Calculated properties

K2EuNb2O7 (I4/mmm)
functional: PBE+U
net magnetization: 0.00 μB/atom

CdBiSbTe4, sheet, on the lattice of MnBiSbTe4
functional: HSE06
conduction band minimum below the vacuum level: 4.14 eV

ordered Hf0.25Ti0.75O2 (Immm)
functional: r2SCAN
unit-cell edge length a: 6.051 Å
cell parameter along the b axis: 6.561 Å
c lattice constant: 6.613 Å
D_calc: 5.694 g/cc
average nearest-neighbor distance ⟨dNN⟩: 1.962 Å

ordered Pt2Ge0.25Si0.75 (P2/m), +1% biaxial strain parallel to (001)
functional: PBEsol
average DOS within approximately ±0.4 eV of the Fermi level: 0.275 states/eV per atom
strain energy: 3.394 meV per atom
average in-plane stress (tensile positive): 3.324 GPa